First-principles data

According to PBEsol ΔSCF on r2SCAN+rVV10 geometries, a surface O atom (bonded to H and 2 Hf; 0.5 Å below the adsorbate-free surface's top heavy atom) beside reacted HCl (split into Cl (on Hf) and H (on O)) on clean amorphous HfO2 surface (θ = 0.84 nm⁻²) (remark: its lab check passed, but had no case like this; one small patch, and a learned potential made the glass; other products may be lower) has a binding energy Eb of the oxygen 1s level with respect to the vacuum level of the surface without adsorbates (calibrated to one measured line) of 537.26 eV and an EB(O 1s) − EB(substrate O 1s) of 1.48 eV.

According to r2SCAN ΔSCF on r2SCAN+rVV10 geometries, an O atom (in C11H20O2; bonded to C, and to Si of the surface; accepting an H bond from O) of reacted 2,2,6,6-tetramethyl-3,5-heptanedione (enol) (turned into C12H23O2 (with CH3 from the slab, on Si)) on amorphous SiO2 terminated with 2.1 OSiMe3 and 2.1 OH per nm² (θ = 0.69 nm⁻²) (remark: its lab check passed, but had no case like this; one small patch, and a learned potential made the glass; the surface is metastable, as it has a lower form; other products may be lower) has a binding energy Eb of the oxygen 1s level with respect to the vacuum level of the surface without adsorbates (calibrated to one measured line) of 536.52 eV, an EB(O 1s) − EB(substrate O 1s) of -1.07 eV, an O 1s XPS shift due to initial-state effects, measured from the substrate's own peak of -0.71 eV and a ΔBE_final(O 1s) vs. substrate peak of -0.36 eV.